DFT results

crystal & symmetry & system & method & remark & mean electron effective mass [electron masses] \\
\hline
tin disulfide & #227 & at 2 gigapascals & PBEsol+D3(BJ) & - & 0.33 \\
GaAlBP3 & #8 & in the GaAlBAs3 lattice & r2SCAN meta-GGA & - & 0.31 \\
SrAs2O6 & #162 & at 7.5 gigapascals & DFT (PBEsol) & - & 0.46 \\
BaAgAsS4 & I-4 & - & r2SCAN meta-GGA & doubtful & 0.67 \\
Sc2GeO5 & C2/c & -2% uniaxial strain along [010] & r²SCAN+rVV10 & - & 0.89 \\
ScAg3As2O8 & #12 & under biaxial strain of +2.4% in the (100) plane, other dimensions fixed & DFT (PBEsol) & - & 0.36 \\
AgAu3Ga4O8 & R-3m & - & r2SCAN meta-GGA & - & 0.51 \\
Mg3Al2P4 & #15 & at 6 gigapascals & vdW-DF3-opt1 & doubtful & 0.38 \\